{"formula": "surface reaction HCOOH_ads → CHOH_ads + O_ads on single-crystal Ru(10-15)", "xc": "r2SCAN+rVV10//rev-vdW-DF2", "remark": "not checked against measurements", "ΔEr (each adsorbed species calculated separately) [eV]": -0.57}
{"formula": "hydrogenated amorphous silicon nitride (SiN:H) with 20% H (modelled as Si44N62H26)", "case": "reaction Si-N + H2O → Si-OH + H-N of one molecule with one Si-N bond, at one 1.74 Å bond picked for a low transition state, with the attacked Si bonded to 4 N, and the leaving N to 1 H and 2 Si at angles of 115° and 124° to the bond", "xc": "r2SCAN+rVV10", "remark": "not checked against measurements; the glass is a bond-switching model", "E(pre-reaction complex) − E(empty glass) − E(free molecule) [eV]": 0.03}
{"formula": "(benzene)(1,3-cyclohexadiene)ruthenium adsorbed on α-cristobalite SiO2(101) with 4.9 single silanols per nm²", "case": "adsorbed as the whole molecule, 0.61 per square nanometre", "xc": "RPBE-D3//r2SCAN+rVV10", "remark": "the same calculation in r2SCAN+rVV10 missed its lab check", "ΔE_ads (negative means binding) [eV]": -0.76}
{"formula": "amorphous InGaZnO4", "case": "Ga atom (bonded to 4 O; 2.87 Å from the defect) at an O vacancy (charge +2; the missing O was bonded to 1 Ga and 2 Zn; nearest metals Zn at 2.0 Å, Zn at 2.0 Å, Ga at 2.6 Å, Ga at 2.9 Å and In at 3.7 Å)", "xc": "LAK on r2SCAN geometries", "remark": "such values missed their lab check; a learned potential made the glass; includes a lasting rearrangement of the glass", "⁷¹Ga quadrupole coupling constant (C_Q) [MHz]": -25.6}
{"formula": "monoclinic HfO2", "sg": "P2_1/c", "case": "Ti substitutional on Hf complexed with the O self-interstitial, net charge +2 e", "xc": "r2SCAN meta-GGA", "Bader charge on a single O atom at 1.1 Å from the defect centre [e]": -0.14, "average Bader charge of 2 O atoms 1.5 Å from the defect center [e]": -0.67, "Bader charge on a single O atom at 2.1 Å from the defect centre [e]": -1.29, "Bader charge on a single O atom at 2.3 Å from the defect centre [e]": -1.31, "Bader charge on a single O atom at 2.4 Å from the defect centre [e]": -1.24, "Bader charge on a single O atom at 2.8 Å from the defect centre [e]": -1.28}
{"formula": "gaseous FeOF2⁺", "case": "quartet, cation of: difluorooxoiron", "xc": "PBE0-D3(BJ)//ωB97X-D3(BJ)", "remark": "the doublet is spin-contaminated, so the true gap may differ much; a ground state's spin is unsure", "electronic energy difference E(doublet) − E(quartet) [eV]": 0.61}
{"formula": "bare Mo(110)", "case": "surface Mo atom (bonded to 10 Mo, and to N and Ta of the adsorbate; 0.2 Å above the adsorbate-free surface's top heavy atom) beside the adsorbed product of the step Ta(NMe2)5 → Ta(NMe2)4* + NMe2*, coverage 0.89 per nm²", "xc": "RPBE ΔSCF on r2SCAN+rVV10 geometries", "remark": "its lab check passed, but had no case like this; the product may have lower forms", "binding energy of the Mo 3d5/2 photoemission line (zero at the Fermi level, calibrated using one measured line) [eV]": 227.74, "Mo 3d5/2 binding energy shift relative to the substrate peak [eV]": -0.16}
{"formula": "gaseous Ti(OEt)", "case": "name: ethoxotitanium", "xc": "binary-encounter-Bethe (BEB) theory on Hartree-Fock orbitals with an ωB97M-V threshold", "remark": "not checked against measurements; Hartree-Fock's electronic state may differ from DFT's; a ground state's spin is unsure", "total EI cross section (50 eV) [Å²]": 10.9, "total EI cross section (70 eV) [Å²]": 11.4, "total EI cross section (100 eV) [Å²]": 11.1, "total EI cross section (200 eV) [Å²]": 8.89, "total EI cross section (500 eV) [Å²]": 5.31, "total EI cross section (1000 eV) [Å²]": 3.25}